Simulation summary

r²SCAN+rVV10 gives the reaction OH* + tBuCOOH → O2CtBu* + H2O (tBuCOOH = pivalic acid) on amorphous Al2O3 with 7.2 OH per 100 Å² of surface (simulation cell cross-section 1.11 nm²) (remark: not checked against measurements; one patch of a glass that a learned potential made; the slab has a lower form) a ΔE_rxn (separated reactants → adsorbed products) of -1.40 eV and an overall reaction energy, separated reactants to separated products (annealed surface) of -0.49 eV. rev-vdW-DF2//r²SCAN+rVV10 gives the reaction C6H15OSi* + H* → C6H16OSi at a full inhibitor layer of butyl(dimethylamino)dimethylsilane (bound by SiMe2(nBu)(NMe2) + H* → SiC6H15* + C2H7N; 2.5 per nm²) on amorphous HfO2 with 6.7 OH per nm² (1.19 nm² cell) (remark: r2SCAN+rVV10 missed its lab check on layers' densities and losses; one patch of a glass that a learned potential made; other bonds change too) an energy of reaction to the separated products of 1.39 eV and a desorption energy of the gaseous by-product of 1.20 eV.